Simulation summary

monoclinic FrHF₃ (space group P2₁/c) by r2SCAN meta-GGA → H 1s electron count per atom (filled states) 0.3, DOS-weighted average of E − E_VBM over occupied H 1s states -4.90 eV, F 2p electron count per atom (filled states) 5.5, DOS-weighted average of E − E_VBM over occupied F 2p states -1.69 eV
La2Ni3RhGa4 (space group P-4m2) by r2SCAN meta-GGA → Rh 4d electron count per atom (filled states) 8.4, rhodium 4d band centre (filled states only, Fermi level at zero) -2.71 eV, Ga 4s electron count per atom (filled states) 1.2, gallium 4s band centre (filled states only, Fermi level at zero) -6.63 eV, Ga 4p electron count per atom (filled states) 2.2, gallium 4p band centre (filled states only, Fermi level at zero) -2.81 eV
orthorhombic Gd₃Sn₇ (space group Cmmm) by r2SCAN meta-GGA → Sn 5p electron count per atom (filled states) 2.5, tin 5p band centre (filled states only, Fermi level at zero) -2.78 eV
LaSn (space group Cmmm) by r2SCAN meta-GGA → La 5d electron count per atom (filled states) 2.2, lanthanum 5d band centre (filled states only, Fermi level at zero) -2.04 eV, La 4f electron count per atom (filled states) 0.2, lanthanum 4f band centre (filled states only, Fermi level at zero) -1.28 eV, Sn 5s electron count per atom (filled states) 1.4, tin 5s band centre (filled states only, Fermi level at zero) -7.34 eV